Computed values

* HfO₂:Sc (Pca2₁, 12.5% cation-site substitution, 3.12% of O sites vacant for charge balance), (001) film with εxx = εyy = 0% in the film plane, one quasirandom Hf₂₈Sc₄O₆₂ supercell, monodomain, index 1 for the long axis, index 3 for the polarization direction relative to fluorite: r2SCAN+rVV10 clamped-ion contribution to the piezoelectric constant e33 0.52 C/m², internal-strain part of the piezoelectric stress constant e33 -1.46 C/m², clamped-ion elastic constant C33 446 GPa
* polar orthorhombic HfO₂ (space group Pca2_1) with 6.25% of the cations replaced by Al and 3.12% by W, fully relaxed (zero stress), one Hf₂₉Al₂WO₆₄ SQS realization, single ferroelectric domain, Voigt axes 1 ∥ long lattice vector and 3 ∥ P counted from fluorite: r2SCAN+rVV10 clamped-ion contribution to the piezoelectric constant e33 0.58 C/m², internal-strain part of the piezoelectric stress constant e33 -2.30 C/m², clamped-ion elastic constant C33 463 GPa
* orthorhombic HfO₂ (Pca21, No. 29) with 6.25% of its cations replaced by La, one (001) cation plane being filled before the adjacent one is started, and 1.56% of its O sites left vacant to balance the charge, at zero stress, Hf₃₀La₂O₆₃ supercell without domain walls, tensor axes: 1 long axis, 3 along P (P = 0 in fluorite): r2SCAN+rVV10 clamped-ion contribution to the piezoelectric constant e33 0.58 C/m², internal-strain part of the piezoelectric stress constant e33 -2.11 C/m², clamped-ion elastic constant C33 428 GPa
* polar orthorhombic HfO₂ (space group Pca2_1) with 3.12% of the cations replaced by La and 3.12% by V, fully relaxed (zero stress), one Hf₃₀LaVO₆₄ SQS realization, single ferroelectric domain, Voigt axes 1 ∥ long lattice vector and 3 ∥ P counted from fluorite: r2SCAN+rVV10 clamped-ion contribution to the piezoelectric constant e33 0.62 C/m², internal-strain part of the piezoelectric stress constant e33 -2.40 C/m², clamped-ion elastic constant C33 448 GPa
* Y,H-codoped polar orthorhombic ZrO₂ (Pca2₁) with Y on 6.25% of cation sites and H on 3.12% of anion sites, fully relaxed (zero stress), one Zr₃₀Y₂O₆₂H₂ SQS realization, single ferroelectric domain, Voigt axes 1 ∥ long lattice vector and 3 ∥ P counted from fluorite: r2SCAN+rVV10 clamped-ion contribution to the piezoelectric constant e33 0.62 C/m², internal-strain part of the piezoelectric stress constant e33 -2.17 C/m², clamped-ion elastic constant C33 412 GPa